- amorphous HfO2 with 6.7 OH per nm², reaction [C3H4F3S]* + HfCl4 → Cl* + [C3H4F3S]HfCl3 at a full inhibitor layer of CF3C2H4SH (bound by CF3C2H4SH + OH* → C3H4SF3* + H2O; 3.3 per nm²), less one molecule per cell,, 1.19 nm² cell, gas at 10 Pa: transition-state theory on optB88-vdW//r²SCAN+rVV10 (remark: not checked against measurements; from a constrained structure, not a true saddle; in the adsorbed product the ligand only bridges to the surface; one patch of a glass that a learned potential made; the constraint may raise the top; the products lie above the transition state; with estimated vibrations) log10 of the site-normalized net reaction rate in s⁻¹ at 150 °C, with competing channels neglected -7.8, log10 of the site-normalized net reaction rate in s⁻¹ at 250 °C, with competing channels neglected -2.8, log10 of the site-normalized net reaction rate in s⁻¹ at 350 °C, with competing channels neglected -0.8
- uncovered cubic TaN(100) in a distorted form, MoCl5 adsorbed on a full inhibitor layer of butylphosphonic acid (bound by BuPO3H2 → PC4H10O3* + ½ H2; 5.2 per nm²), less one molecule per cell,, A = 1.54 nm² per cell: r²SCAN+rVV10 (remark: not checked against measurements; the adsorbed precursor is ionized, so this holds only at about one per cell; the ideal slab's distortion is peculiar to this cell; the reference layer relaxed to a lower form) molecular ΔE_ads (negative for binding) -2.45 eV
- bare W(110) surface, reaction [C6H5N]H* + Al(iBu)3 → [C6H5N]Al(iBu)2* + isobutane (Al(iBu)3 = triisobutylaluminium) at a full inhibitor layer of aniline (bound by aniline → C6H6N* + ½ H2; 2.7 per nm²), cell footprint 1.48 nm², gas pressure set to 10 Pa: transition-state theory on r²SCAN+rVV10 (remark: not checked against measurements; with estimated vibrations) base-10 logarithm of the product desorption rate constant in s⁻¹ at 250 °C 9.9, base-10 logarithm of the reactive sticking coefficient, 250 °C -3.6
- pristine (100) surface of TiN, reaction [C4H7O2]* + MoO2Cl2 → Cl* + [C4H7O2]MoO2Cl* at a full inhibitor layer of butanoic acid (bound by nPrCOOH → C4H7O2* + ½ H2; 5.6 per nm²), A = 1.78 nm² per cell: r²SCAN+rVV10 (remark: not checked against measurements; from a constrained structure, not a true saddle; the adsorbed precursor is ionized, so this holds only at about one per cell; the constraint may raise the top) activation energy from the adsorbed state 1.76 eV
- amorphous SiO2 with a methylated surface, used as a model of SiOCH, having 2.8 Si-CH3 and 1.4 OH per square nanometer, reaction [C2H3O2]* + Ru(acac)2(CO)2 → [C2H3O2]Ru(acac)2(CO)* + CO (Ru(acac)2(CO)2 = bis(acetylacetonato)dicarbonylruthenium) at a full inhibitor layer of acetic acid (bound by AcOH + OH* → C2H3O2* + H2O; 0.7 per nm²), A = 1.45 nm² per cell: optB88-vdW//r²SCAN+rVV10 (remark: not checked against measurements; crowded by its periodic images; one patch of a glass that a learned potential made; the slab may have a lower form) activation energy from the adsorbed state 2.86 eV
- bare Cu(111) surface, reaction C2F3O2* + H2O → CF3COOH + OH* at a full inhibitor layer of CF3COOH (bound by CF3COOH → C2O2F3* + ½ H2; 6.1 per nm²), cell footprint 1.48 nm², gas pressure set to 10 Pa: transition-state theory on rev-vdW-DF2//r²SCAN+rVV10 (remark: r2SCAN+rVV10 missed its lab check on layers' densities and losses) log10 of the rate constant of the reverse reaction in s⁻¹ at 250 °C 10.6, −kB d ln k_des/d(1/T) of the gaseous product at 250 °C 0.63 eV, base-10 logarithm of the product desorption rate constant in s⁻¹ at 250 °C 12.8, base-10 logarithm of the reactive sticking coefficient, 250 °C -4.4
- bare Ru(0001) surface, reaction CoCp(CO)2 → C7H4CoO2* + H* (by C-H scission; CoCp(CO)2 = dicarbonyl(cyclopentadienyl)cobalt) at a full inhibitor layer of acetic acid (bound by AcOH → C2H3O2* + ½ H2; 7.6 per nm²), cell footprint 1.57 nm², gas pressure set to 10 Pa: transition-state theory on r²SCAN+rVV10 (remark: not checked against measurements; a structure isn't fully relaxed; a surface atom is drawn up, over an unknown barrier; from a constrained structure, not a true saddle; the inhibitors move aside, over an unknown barrier; with estimated vibrations) log10 of the pre-exponential factor for the reaction from the adsorbed state in s⁻¹ at 250 °C 11.6, lg(k/s⁻¹) for the reaction starting from the adsorbed state, 250 °C -48.6
- amorphous WO3 with 4.1 OH per nm² (a model of tungsten's native oxide), carrying the product of O-H* + MoOF4 → O-MoOF3* + HF, H2 adsorbed, 1.46 nm² cell: ωB97M-V//r²SCAN+rVV10 (remark: not checked against measurements; one patch of a glass that a learned potential made; the precursor's own reaction is doubtful) molecular ΔE_ads (negative for binding) -0.02 eV
- bare Mo(110), reaction MoCl5 → MoCl4* + Cl* at a full inhibitor layer of octylphosphonic acid (bound by OctPO3H2 → PC8H18O3* + ½ H2; 5.9 per nm²), less one molecule per cell,, 1.54 nm² cell: rev-vdW-DF2//r²SCAN+rVV10 (remark: not checked against measurements; from a constrained structure, not a true saddle; the reference layer relaxed to a lower form; the top may be a constrained point on the way into the layer) apparent activation energy relative to the separated reactants 0.97 eV